Simulation summary

With RPBE, we obtain for vacancy-mediated zinc diffusion on the rhodium sublattice in Rh in Fm-3m (path: the lowest for long-range travel) a migration barrier of 1.59 eV.
Calculations on vacancy-mediated indium diffusion on the aluminum sublattice in face-centered cubic Al (path: the lowest for long-range travel) with RPBE yield a migration barrier of 0.67 eV.
Calculations on vacancy-mediated carbon diffusion on the oxygen sublattice in bixbyite Y2O3 (path: the lowest for long-range travel, charge 0) with r2SCAN (remark: not checked against measurements) yield a migration barrier of 2.58 eV.
Calculations on diffusion of the Si vacancy along the Σ3 (111)[1-10] symmetric tilt grain boundary in fluorite NiSi2 with RPBE (remark: not checked against measurements) yield a migration barrier (along [1-10]) of 1.04 eV, a migration barrier (along [11-2]) of 1.04 eV, a migration barrier in the easiest direction minus the bulk's of -0.16 eV and a migration barrier in the easiest direction minus the bulk's, plus the segregation energy of 0.46 eV.
With PBEsol, we obtain for the Zr adatom on Al-terminated D023 Al3Zr(110) (ideal cut, lowest-energy termination) (remark: the same calculation in r2SCAN missed its lab check on pure metals' adatoms; its lowest form is Zr on Al's site plus Al adatom) a migration barrier (along [-110]) of 1.12 eV, an activation energy of diffusion, formation plus migration (along [-110], stoichiometric crystal at 300 °C) of 2.67 eV and a migration barrier counted from the lowest metastable state on its path (along [-110]) of 0.90 eV.
Calculations on Ni migration by the interstitial mechanism in WN in Pm-3m with r2SCAN (remark: not checked against measurements; a lower path may be missing) yield a migration barrier (in all three dimensions) of 5.95 eV and a solution energy at the highest saddle (against bulk Ni) of 7.07 eV.
Calculations on diffusion of the Ni self-interstitial along the (101) twin boundary in MnP-type NiSi with r2SCAN (remark: not checked against measurements; a path might leave an antisite behind) yield a migration barrier (along [-101]) of 1.99 eV, a migration barrier in the easiest direction minus the bulk's of -1.82 eV and a migration barrier in the easiest direction minus the bulk's, plus the segregation energy of -3.40 eV.
With r2SCAN, we obtain for Mn migration by the vacancy mechanism in Au in Fm-3m (path: the lowest for long-range travel, on Au's site, paired with a vacancy of Au) a migration barrier of 0.66 eV.
With PBEsol, we obtain for phosphorus diffusing interstitially in zincblende ZnS (path: the lowest for long-range travel, charge -1) (remark: not checked against measurements) a migration barrier of 0.73 eV.
Calculations on molybdenum diffusion via vacancies in MoN in Pnma (self-diffusion, lattice constants in the order a > c > b) with r2SCAN (remark: not checked against measurements; the perfect host can distort, which makes this less sure; a lower path may be missing; activation energies built on it missed their lab check) yield a migration barrier (in all three dimensions) of 2.62 eV.
Calculations on Ru migration by the vacancy mechanism in CoSi2 in Fm-3m (on Co's site, paired with a vacancy of Co) with r2SCAN (remark: not checked against measurements; an upper bound; activation energies built on it missed their lab check) yield a migration barrier (in all three dimensions) of 2.32 eV and a top of the highest hop in which the guest moves (above the lowest guest-vacancy pair) of 2.29 eV.
With PBEsol, we obtain for the Y vacancy on Al/Y-terminated C15 Al2Y(111) (unreconstructed surface, lowest-energy termination) (remark: the same calculation in r2SCAN missed its lab check on pure metals' adatoms; this ideal face wouldn't be stable in equilibrium) a migration barrier of 0.84 eV and an activation energy of diffusion, formation plus migration (stoichiometric crystal at 300 °C) of 1.18 eV.